Simulation summary

crystal  system  theory  remark  result
single gas-phase pair of neutral Pd and Ta atoms  most stable electronic state found, E = 0 for the dissociated atoms  scalar-relativistic CCSD(T)  not checked against measurements  interaction potential at an internuclear distance of 0.9 Å 382.7 eV; interaction potential at an internuclear distance of 1 Å 229.6 eV
an isolated pair of neutral Ti and Co atoms  lowest electronic state found, relative to the separate atoms  scalar-relativistic LDA  not checked against measurements  interaction potential at an internuclear distance of 0.2 Å 10968.4 eV; interaction potential at an internuclear distance of 0.25 Å 6687.2 eV; interaction potential at an internuclear distance of 0.3 Å 4276.1 eV; interaction potential at an internuclear distance of 0.35 Å 2874.5 eV; interaction potential at an internuclear distance of 0.4 Å 2026.0 eV; interaction potential at an internuclear distance of 0.45 Å 1475.6 eV
an isolated pair of neutral Ga and Ag atoms  lowest electronic state found, relative to the separate atoms  scalar-relativistic CCSD(T)  not checked against measurements  interaction potential at an internuclear distance of 1.3 Å 40.08 eV; interaction potential at an internuclear distance of 1.4 Å 24.75 eV; interaction potential at an internuclear distance of 1.5 Å 15.02 eV; interaction potential at an internuclear distance of 1.6 Å 8.790 eV; interaction potential at an internuclear distance of 1.8 Å 2.176 eV; interaction potential at an internuclear distance of 2 Å -0.568 eV
single gas-phase pair of neutral Na and Y atoms  most stable electronic state found, E = 0 for the dissociated atoms  scalar-relativistic MP2  not checked against measurements  interaction potential at an internuclear distance of 0.7 Å 299.6 eV; interaction potential at an internuclear distance of 0.8 Å 185.2 eV; interaction potential at an internuclear distance of 0.9 Å 121.5 eV; interaction potential at an internuclear distance of 1 Å 83.39 eV; interaction potential at an internuclear distance of 1.1 Å 58.44 eV; interaction potential at an internuclear distance of 1.2 Å 41.16 eV
an isolated pair of neutral P and K atoms  lowest electronic state found, relative to the separate atoms  scalar-relativistic CCSD(T)  not checked against measurements  interaction potential at an internuclear distance of 0.6 Å 418.8 eV; interaction potential at an internuclear distance of 0.7 Å 275.8 eV; interaction potential at an internuclear distance of 0.8 Å 189.5 eV; interaction potential at an internuclear distance of 0.9 Å 128.3 eV; interaction potential at an internuclear distance of 1 Å 83.52 eV; interaction potential at an internuclear distance of 1.1 Å 54.00 eV
single gas-phase pair of neutral Rh and Lu atoms  most stable electronic state found, E = 0 for the dissociated atoms  scalar-relativistic MP2  not checked against measurements  interaction potential at an internuclear distance of 0.5 Å 3543.1 eV
single gas-phase pair of neutral In and Te atoms  most stable electronic state found, E = 0 for the dissociated atoms  scalar-relativistic Hartree-Fock  not checked against measurements  interaction potential at an internuclear distance of 0.8 Å 737.1 eV; interaction potential at an internuclear distance of 0.9 Å 474.2 eV; interaction potential at an internuclear distance of 1 Å 301.5 eV; interaction potential at an internuclear distance of 1.1 Å 192.0 eV; interaction potential at an internuclear distance of 1.2 Å 123.7 eV; interaction potential at an internuclear distance of 1.3 Å 80.80 eV
single gas-phase pair of neutral Rb and Ba atoms  most stable electronic state found, E = 0 for the dissociated atoms  scalar-relativistic r2SCAN  not checked against measurements  interaction potential at an internuclear distance of 3.75 Å -0.024 eV; interaction potential at an internuclear distance of 4 Å -0.122 eV
an isolated pair of neutral Y and Xe atoms  lowest electronic state found, relative to the separate atoms  scalar-relativistic LDA  not checked against measurements  interaction potential at an internuclear distance of 3.75 Å -0.108 eV
an isolated pair of neutral K and Pd atoms  lowest electronic state found, relative to the separate atoms  scalar-relativistic PBE0  not checked against measurements  interaction potential at an internuclear distance of 0.25 Å 9166.6 eV; interaction potential at an internuclear distance of 0.3 Å 6114.7 eV; interaction potential at an internuclear distance of 0.35 Å 4165.3 eV; interaction potential at an internuclear distance of 0.4 Å 2903.2 eV; interaction potential at an internuclear distance of 0.45 Å 2092.5 eV; interaction potential at an internuclear distance of 0.5 Å 1547.2 eV
single gas-phase pair of neutral Zr and Te atoms  most stable electronic state found, E = 0 for the dissociated atoms  scalar-relativistic MP2  not checked against measurements  interaction potential at an internuclear distance of 1.6 Å 23.62 eV; interaction potential at an internuclear distance of 1.8 Å 7.655 eV; interaction potential at an internuclear distance of 2 Å 0.015 eV; interaction potential at an internuclear distance of 2.2 Å -3.271 eV; interaction potential at an internuclear distance of 2.4 Å -4.148 eV
single gas-phase pair of neutral Ar and Mn atoms  most stable electronic state found, E = 0 for the dissociated atoms  scalar-relativistic ωB97M-V  not checked against measurements  interaction potential at an internuclear distance of 1.8 Å 4.181 eV; interaction potential at an internuclear distance of 2 Å 2.290 eV; interaction potential at an internuclear distance of 2.2 Å 1.362 eV; interaction potential at an internuclear distance of 2.4 Å 0.852 eV; interaction potential at an internuclear distance of 2.6 Å 0.535 eV; interaction potential at an internuclear distance of 2.8 Å 0.327 eV
single gas-phase pair of neutral Y and I atoms  most stable electronic state found, E = 0 for the dissociated atoms  scalar-relativistic PBE0  not checked against measurements  interaction potential at an internuclear distance of 1.4 Å 60.38 eV; interaction potential at an internuclear distance of 1.5 Å 42.43 eV; interaction potential at an internuclear distance of 1.6 Å 29.12 eV; interaction potential at an internuclear distance of 1.8 Å 12.00 eV; interaction potential at an internuclear distance of 2 Å 3.331 eV; interaction potential at an internuclear distance of 2.2 Å -0.979 eV
an isolated pair of neutral Ga and W atoms  lowest electronic state found, relative to the separate atoms  scalar-relativistic r2SCAN  not checked against measurements  interaction potential at an internuclear distance of 0.35 Å 7994.7 eV; interaction potential at an internuclear distance of 0.4 Å 5402.6 eV; interaction potential at an internuclear distance of 0.45 Å 3785.3 eV; interaction potential at an internuclear distance of 0.5 Å 2720.2 eV; interaction potential at an internuclear distance of 0.6 Å 1444.0 eV; interaction potential at an internuclear distance of 0.7 Å 786.4 eV
single gas-phase pair of neutral Ti and Re atoms  most stable electronic state found, E = 0 for the dissociated atoms  scalar-relativistic Hartree-Fock  not checked against measurements  interaction potential at an internuclear distance of 0.7 Å 661.5 eV; interaction potential at an internuclear distance of 0.8 Å 379.7 eV; interaction potential at an internuclear distance of 0.9 Å 222.6 eV
single gas-phase pair of neutral Co and Ag atoms  most stable electronic state found, E = 0 for the dissociated atoms  scalar-relativistic MP2  not checked against measurements  interaction potential at an internuclear distance of 1.5 Å 13.70 eV; interaction potential at an internuclear distance of 1.6 Å 8.200 eV; interaction potential at an internuclear distance of 1.8 Å 1.987 eV; interaction potential at an internuclear distance of 2 Å -0.575 eV; interaction potential at an internuclear distance of 2.2 Å -1.513 eV
an isolated pair of neutral Kr and Zr atoms  lowest electronic state found, relative to the separate atoms  scalar-relativistic LDA  not checked against measurements  interaction potential at an internuclear distance of 1.3 Å 59.33 eV; interaction potential at an internuclear distance of 1.4 Å 40.24 eV; interaction potential at an internuclear distance of 1.5 Å 27.37 eV; interaction potential at an internuclear distance of 1.6 Å 18.59 eV; interaction potential at an internuclear distance of 1.8 Å 8.403 eV; interaction potential at an internuclear distance of 2 Å 3.507 eV
single gas-phase pair of neutral Na and Xe atoms  most stable electronic state found, E = 0 for the dissociated atoms  scalar-relativistic r2SCAN  not checked against measurements  interaction potential at an internuclear distance of 0.2 Å 10457.8 eV; interaction potential at an internuclear distance of 0.25 Å 6451.8 eV; interaction potential at an internuclear distance of 0.3 Å 4294.5 eV; interaction potential at an internuclear distance of 0.4 Å 2127.8 eV; interaction potential at an internuclear distance of 0.45 Å 1540.5 eV; interaction potential at an internuclear distance of 0.5 Å 1143.2 eV
single gas-phase pair of neutral Mg and Pb atoms  most stable electronic state found, E = 0 for the dissociated atoms  scalar-relativistic Hartree-Fock  not checked against measurements; lacks spin-orbit coupling, which matters here  interaction potential at an internuclear distance of 1.6 Å 13.63 eV; interaction potential at an internuclear distance of 1.8 Å 6.775 eV; interaction potential at an internuclear distance of 2 Å 3.119 eV; interaction potential at an internuclear distance of 2.2 Å 1.172 eV; interaction potential at an internuclear distance of 2.4 Å 0.181 eV; interaction potential at an internuclear distance of 2.6 Å -0.273 eV
an isolated pair of neutral Ti and Ag atoms  lowest electronic state found, relative to the separate atoms  scalar-relativistic r2SCAN  not checked against measurements; r2SCAN's free Ti atom has a configuration that isn't the lowest in CCSD(T)  interaction potential at an internuclear distance of 0.9 Å 198.1 eV; interaction potential at an internuclear distance of 1 Å 124.7 eV; interaction potential at an internuclear distance of 1.1 Å 79.88 eV; interaction potential at an internuclear distance of 1.2 Å 51.49 eV; interaction potential at an internuclear distance of 1.3 Å 33.14 eV; interaction potential at an internuclear distance of 1.4 Å 21.23 eV
an isolated pair of neutral H and Rb atoms  lowest electronic state found, relative to the separate atoms  scalar-relativistic LDA  not checked against measurements  interaction potential at an internuclear distance of 0.05 Å 7143.9 eV; interaction potential at an internuclear distance of 0.07 Å 4477.6 eV; interaction potential at an internuclear distance of 0.1 Å 2630.1 eV; interaction potential at an internuclear distance of 0.125 Å 1834.6 eV; interaction potential at an internuclear distance of 0.15 Å 1335.5 eV; interaction potential at an internuclear distance of 0.2 Å 769.6 eV
an isolated pair of neutral Nb and Hg atoms  lowest electronic state found, relative to the separate atoms  scalar-relativistic ωB97M-V  not checked against measurements  interaction potential at an internuclear distance of 2.4 Å 0.472 eV; interaction potential at an internuclear distance of 2.6 Å -0.058 eV; interaction potential at an internuclear distance of 2.8 Å -0.243 eV
single gas-phase pair of neutral Mg and Tl atoms  most stable electronic state found, E = 0 for the dissociated atoms  scalar-relativistic r2SCAN  not checked against measurements  interaction potential at an internuclear distance of 0.25 Å 9197.2 eV; interaction potential at an internuclear distance of 0.3 Å 5909.2 eV; interaction potential at an internuclear distance of 0.35 Å 3991.8 eV; interaction potential at an internuclear distance of 0.4 Å 2796.2 eV; interaction potential at an internuclear distance of 0.45 Å 2003.3 eV; interaction potential at an internuclear distance of 0.5 Å 1458.3 eV
single gas-phase pair of neutral Te and Os atoms  most stable electronic state found, E = 0 for the dissociated atoms  scalar-relativistic Hartree-Fock  not checked against measurements  interaction potential at an internuclear distance of 0.9 Å 500.5 eV; interaction potential at an internuclear distance of 1 Å 320.1 eV; interaction potential at an internuclear distance of 1.1 Å 208.2 eV
an isolated pair of neutral He and Tl atoms  lowest electronic state found, relative to the separate atoms  scalar-relativistic PBE0  not checked against measurements  interaction potential at an internuclear distance of 0.35 Å 750.0 eV; interaction potential at an internuclear distance of 0.4 Å 531.5 eV; interaction potential at an internuclear distance of 0.45 Å 384.5 eV; interaction potential at an internuclear distance of 0.5 Å 283.8 eV
single gas-phase pair of neutral Ga and Kr atoms  most stable electronic state found, E = 0 for the dissociated atoms  scalar-relativistic PBE0  not checked against measurements  interaction potential at an internuclear distance of 2 Å 3.295 eV; interaction potential at an internuclear distance of 2.2 Å 1.684 eV; interaction potential at an internuclear distance of 2.4 Å 0.848 eV; interaction potential at an internuclear distance of 2.6 Å 0.410 eV; interaction potential at an internuclear distance of 2.8 Å 0.184 eV; interaction potential at an internuclear distance of 3 Å 0.071 eV
an isolated pair of neutral C and Mo atoms  lowest electronic state found, relative to the separate atoms  scalar-relativistic PBE0  not checked against measurements  interaction potential at an internuclear distance of 0.125 Å 11570.4 eV; interaction potential at an internuclear distance of 0.15 Å 8358.6 eV; interaction potential at an internuclear distance of 0.2 Å 4904.8 eV; interaction potential at an internuclear distance of 0.25 Å 3161.8 eV; interaction potential at an internuclear distance of 0.3 Å 2094.3 eV; interaction potential at an internuclear distance of 0.35 Å 1426.6 eV
single gas-phase pair of neutral Ti and Ga atoms  most stable electronic state found, E = 0 for the dissociated atoms  scalar-relativistic MP2  not checked against measurements  interaction potential at an internuclear distance of 0.25 Å 7476.7 eV; interaction potential at an internuclear distance of 0.3 Å 4836.6 eV; interaction potential at an internuclear distance of 0.35 Å 3309.6 eV; interaction potential at an internuclear distance of 0.4 Å 2366.6 eV; interaction potential at an internuclear distance of 0.45 Å 1675.1 eV; interaction potential at an internuclear distance of 0.5 Å 1183.1 eV
single gas-phase pair of neutral H and Lu atoms  most stable electronic state found, E = 0 for the dissociated atoms  scalar-relativistic CCSD(T)  not checked against measurements  interaction potential at an internuclear distance of 1.3 Å 0.070 eV; interaction potential at an internuclear distance of 1.4 Å -1.276 eV; interaction potential at an internuclear distance of 1.5 Å -2.191 eV
single gas-phase pair of neutral B and Se atoms  most stable electronic state found, E = 0 for the dissociated atoms  scalar-relativistic Hartree-Fock  not checked against measurements  interaction potential at an internuclear distance of 1.4 Å 0.372 eV; interaction potential at an internuclear distance of 1.5 Å -1.732 eV
single gas-phase pair of neutral H and Zr atoms  most stable electronic state found, E = 0 for the dissociated atoms  scalar-relativistic r2SCAN  not checked against measurements; r2SCAN's free Zr atom has a configuration that isn't the lowest in CCSD(T)  interaction potential at an internuclear distance of 1.5 Å -1.815 eV
single gas-phase pair of neutral N and Kr atoms  most stable electronic state found, E = 0 for the dissociated atoms  scalar-relativistic r2SCAN  not checked against measurements  interaction potential at an internuclear distance of 0.9 Å 74.67 eV; interaction potential at an internuclear distance of 1 Å 45.25 eV; interaction potential at an internuclear distance of 1.1 Å 27.64 eV; interaction potential at an internuclear distance of 1.2 Å 17.17 eV; interaction potential at an internuclear distance of 1.3 Å 10.98 eV; interaction potential at an internuclear distance of 1.4 Å 7.310 eV